## CrTi4Te8 (C2/m)
HSE06 hybrid DFT results
calculated bandgap energy: 0.0 eV

## BrCl2InMn (P21/m, monoclinic)
HSE06 hybrid DFT results
calculated smallest direct gap: 3.76 eV

## BaGaSi (P63/mmc, hexagonal)
r2SCAN meta-GGA results
worst-axis resistivity scaling figure of merit ρ0 × λ: 59.7 ×10⁻¹⁶ Ω m²

## GeTe (Cmcm, orthorhombic)
r2SCAN+rVV10 results
⟨V_Bader⟩(Ge): 21.8 Å3
⟨V_Bader⟩(Te): 33.5 Å3

## Au2CuV (P4/mmm, tetragonal)
r2SCAN with spin–orbit coupling results
MAE density: -0.86 MJ/m³
magnetocrystalline anisotropy energy: -0.33 meV per magnetic atom

## DyI6Sb (C2, monoclinic)
r2SCAN+rVV10 results
ΔEf: -1.0 eV/atom

## F3Tl (Im-3, cubic)
HSE06 hybrid DFT results
calculated bandgap energy: 3.3 eV

## Cu2U3Se7 (P63)
HSE06 hybrid DFT results
calculated smallest direct gap: 1.03 eV